Computed values

The band of the O-H stretch of hydrogen-bonded OH bonded to Si (the 2nd highest in wavenumber of 3 such; one mode per cell) at the reacting site before the step O-H* + O-SiMe2(NMe2)* → (O)2SiMe2* + HNMe2 (earlier: SiMe2(NMe2)2 binds at O-H and loses NMe2 as HNMe2) on amorphous SiO<sub>2</sub> with 4.1 OH/nm² (lateral cell size 1.5 nm²) was studied in r2SCAN+rVV10 (remark: such values missed their lab check in r2SCAN+rVV10; one small patch, and a learned potential made the glass; rough for a hydrogen-bonded group), where its Morse-estimated fundamental ν<sub>01</sub> equals 3205 1/cm.